DFT results

Crystal; Symmetry; Functional; Formation energy [eV per atom]
TaNSe; #14; PET-OMat-S (machine-learned potential); -0.71